## Ru2W [P-3m1]
LDA results
softest optical mode frequency at q = 0 (negative if unstable): -101.2 cm^-1

## MoTaN2 [P4/mmm]
PET-OMAD-S (machine-learned potential) results
softest optical mode frequency at q = 0 (negative if unstable): -341.9 cm^-1

## orthorhombic TiBaO3, +2.4% (001) biaxial strain
PBEsol results
softest optical mode frequency at q = 0 (negative if unstable): -218.7 cm^-1
direction-averaged optical dielectric constant: 5.919
orientationally averaged refractive index in the long-wavelength limit: 2.433
measured: unstrained TiBaO3 (P4mm): electronic permittivity = 5.8 (square of refractive index); unstrained TiBaO3 (orthorhombic, Amm2): refractive index = 2.395 (at 589 nm, least principal value)

## WSSe [P-6m2], (0001) biaxial strain, ε_∥ = -2.4%, ε_⊥ = 0
GFN1-xTB (tight binding) results
softest optical mode frequency at q = 0 (negative if unstable): 18.61 cm^-1